When the reaction Al-N + H2 → Al-H + H-N of one molecule with one Al-N bond in Al3O3N in the amorphous state (reaction at Al having 2 Al–O and 2 Al–N bonds, cleaving a representative 1.85 Å bond to N that is 4-fold coordinated by Al at 85°, 107° and 125° to the cleaved bond) is calculated with transition-state theory on r2SCAN+rVV10 (remark: not checked against measurements; a learned potential made the glass; other bonds change too; the search is unsure in glasses with a metal; the attacked bond doesn't fully break; no tunnelling or back reaction), the log10 of the rate per bond in s⁻¹ (in equilibrium with the gas at 1 bar, 400 °C) is -13.8 and the log10 of the rate per bond in s⁻¹ (in equilibrium with the gas at 1 bar, 900 °C) is -5.2.
We ran transition-state theory on r2SCAN+rVV10 on the reaction In-O + NH3 → In-NH2 + H-O of one molecule with one In-O bond in In2O3 in the amorphous state (for one 2.1 Å bond chosen for a low-energy transition state, attacked In bonded to 5 O, leaving O bonded to 4 In at 109°, 122° and 123° to that bond) (remark: not checked against measurements; a learned potential made the glass; other bonds change too; may be several orders of magnitude too high; the search is unsure in glasses with a metal; leaves out any barrier to the bond's final parting; includes a lasting rearrangement of the glass; no tunnelling or back reaction) and found that its log10 of the rate per bond in s⁻¹ (in equilibrium with the gas at 1 bar, 25 °C) is -8.1.
We ran transition-state theory on r2SCAN+rVV10 on the reaction C-C + HBr → C-Br + H-C of one molecule with one C-C bond in hydrogenated amorphous carbon (a-C:H) with 36% H (modelled as C96H54) (at one 1.58 Å bond picked for a low transition state, with the attacked C bonded to 4 C, and the leaving C to 1 H and 2 C at angles of 110° and 125° to the bond) (remark: not checked against measurements; the glass is a bond-switching model; a higher saddle may lie on the way; no tunnelling or back reaction) and found that its log10 of the rate per bond in s⁻¹ (in equilibrium with the gas at 1 bar, 400 °C) is -2.0 and its log10 of the rate per bond in s⁻¹ (in equilibrium with the gas at 1 bar, 900 °C) is 2.6.